Simulation summary

intermetallic Sc₅Ru₄Rh [P4/mmm, #123], (110) surface plane, 6.7-Å-thick slab; HISS; computed VBM–CBM gap 0.00 eV
potassium palladium telluride (K₂PdTe₂) [Immm, #71]; HISS; computed VBM–CBM gap 1.09 eV
half-Heusler VRuSb [F-43m]; HSE06; computed VBM–CBM gap 1.18 eV
Ca2Al3 [Fdd2], (100) surface, 5.1 Å film; HSE06; computed VBM–CBM gap 0.00 eV
intermetallic FeIr₂ [C2/m, #12], (100) surface plane, 4.7-Å-thick slab; HSE12s (remark: not the ground state); computed VBM–CBM gap 0.00 eV
scandium tin nitride (Sc₂SnN), slab model of the (112̄0) surface, thickness t ≈ 10 Å (ordered-cell indices), Al substitution at the outermost Sc sites; HSE06; computed VBM–CBM gap 0.00 eV
WTaS₃Se [Cm, #8]; HSE06+D3(BJ); computed VBM–CBM gap 0.00 eV
platinum copper antimonide (Pt₆Cu₅Sb), slab model of the (001) surface, thickness t ≈ 12 Å (ordered-cell indices), Ni substitution at the outermost Cu sites; HSE06; computed VBM–CBM gap 0.00 eV
CaZnAsCl [R-3m]; HSEsol; computed VBM–CBM gap 1.72 eV
lutetium thallium sulfide (LuTlS₂) [R3̄m, #166], (112̄0) surface plane, 7.7-Å-thick slab; HSE06; computed VBM–CBM gap 2.43 eV
CdAg₂GeSe₂Te₂ [Fmm2, #42], (110) surface plane, 6.1-Å-thick slab; HISS+SOC; computed VBM–CBM gap 1.89 eV
hafnium gold nitride (HfAuN) [Pmmn, #59], (100) surface plane, 9.2-Å-thick slab; HSE06; computed VBM–CBM gap 0.00 eV
PbGe2F6 [C2/m], (010) surface, 6.9 Å film; HISS+SOC (remark: doubtful: the cells may differ in a second way, such as a distortion that only some of them made, so their differences needn't come from the stated change); computed VBM–CBM gap 5.61 eV
molybdenum tungsten manganese silicide (Mo₂WMn₆Si₃) [C2/m, #12]; PBEsol; computed VBM–CBM gap 0.00 eV
Pb₅STeSe₃ [Imm2, #44]; HSE12; computed VBM–CBM gap 0.86 eV
aluminum indium oxide (AlInO₂) [I4mm, #107]; HSE06; computed VBM–CBM gap 3.39 eV
intermetallic Pt₅Ag₆, slab model of the (100) surface, ≈9-Å-thick layer, film plane {211} in the underlying cubic frame; r2SCAN; computed VBM–CBM gap 0.00 eV
silver tin chloride (AgSnCl₃) [R3̄, #148]; MGGAC; computed VBM–CBM gap 3.32 eV
strontium magnesium platinum silicide (SrMg₂PtSi) [I4mm, #107], (100) surface plane, 11.0-Å-thick slab; HSE06; computed VBM–CBM gap 0.00 eV
GaInAg₂GeO₆ [C2, #5]; WC; computed VBM–CBM gap 0.66 eV
HgSbAs [P3m1, #156]; r2SCAN+SOC; computed VBM–CBM gap 0.00 eV
calcium iridium oxide (Ca₃IrO₆) [R3̄, #148]; PBEsol (remark: doubtful: the cells may be in different spin or electronic states, so their differences needn't come from the stated change); computed VBM–CBM gap 0.00 eV
trinickel aluminide [Pmmn, #59], (001) surface plane, 12.8-Å-thick slab; HSEsol; computed VBM–CBM gap 0.00 eV [experiment: bulk Ni3Al (phase not stated): band gap 0 eV (metallic, no gap)]
potassium hexafluoroarsenate [C2/m, #12], (001) surface plane, 12.6-Å-thick slab; HISS; computed VBM–CBM gap 9.59 eV
LaCaAsSe [R3m, #160], (112̄0) surface plane, 6.4-Å-thick slab; HISS; computed VBM–CBM gap 1.01 eV
intermetallic Hf₂PdCu₂ [P4/mbm, #127]; OFR2; computed VBM–CBM gap 0.00 eV
Ag₃SF₂ [Immm, #71], (010) surface plane, 4.9-Å-thick slab; r2SCAN; computed VBM–CBM gap 0.00 eV
hafnium zirconium titanium selenide (Hf₃ZrTiSe₁₀) [Cm, #8]; rVV10 (remark: doubtful: the gap is so narrow that the bands may be crossed or inverted); computed VBM–CBM gap 0.09 eV
Pd₄Ca₄As₃P [Fmm2, #42]; SOGGA; computed VBM–CBM gap 0.00 eV
copper manganese selenide (Cu₄MnSe₄) [I4̄2m, #121]; BLYP; computed VBM–CBM gap 0.00 eV
intermetallic W₂Ga₂Al₇ [C2/m, #12], (010) surface plane, 8.1-Å-thick slab; HISS+SOC; computed VBM–CBM gap 0.00 eV
SrNiIn4 [Cmcm], (110) surface, 8.6 Å film; r2SCAN+rVV10; computed VBM–CBM gap 0.00 eV